First-principles data

Within LAK on r2SCAN geometries, a metal with a share of the trapped electrons at an O vacancy holding one H (charge -1; with two electrons trapped on metals) in melt-quenched amorphous InGaZnO4 (quench rate 3 K/ps) (remark: such values missed their lab check; a learned potential made the glass; most sites may ionize in a larger cell; most sites are probably less stable than at charge +1) is found to have a ⁶⁷Zn QCC magnitude (C_Q), avg. of 6 sites where the metal is Zn of 21.5 MHz, a smallest absolute ⁶⁷Zn quadrupole coupling constant C_Q among 6 sites occupied by Zn of 14.2 MHz, a largest absolute ⁶⁷Zn NQCC (C_Q) of 6 sites with Zn in that position of 30.5 MHz and a ⁶⁷Zn C_Q magnitude std. dev. (1σ, 6 Zn sites) of 6.1 MHz.